formula	system	method	remark	result
a parallel bilayer of Bi2SeTe2 midway between AbCaB CaBcA and AbCaB AbCaB stacking	sites lettered from the bottom, anions in capitals	optB86b-vdW	not checked against measurements; sensitive to the choice of valence shells	energy relative to AbCaB CaBcA stacking 46.05 meV per unit cell; vertical distance between the nearest atomic planes of adjacent layers 3.177 Å
a parallel bilayer of Bi2Se3 in AbCaB BcAbC stacking	sites lettered from the bottom, anions in capitals	LDA	not checked against measurements	energy relative to AbCaB CaBcA stacking 148.25 meV per unit cell; vertical distance between the nearest atomic planes of adjacent layers 3.435 Å
a parallel bilayer of Bi2Te3 in AbCaB AbCaB stacking	sites lettered from the bottom, anions in capitals	HSE06-D3(BJ) on r2SCAN+rVV10 geometries	not checked against measurements; sensitive to the layer spacing, which this method didn't relax	energy relative to AbCaB CaBcA stacking 74.70 meV per unit cell
a parallel bilayer of Sb2Te3 in AbCaB BcAbC stacking	sites lettered from the bottom, anions in capitals	LDA	not checked against measurements	energy relative to AbCaB CaBcA stacking 198.67 meV per unit cell; vertical distance between the nearest atomic planes of adjacent layers 3.688 Å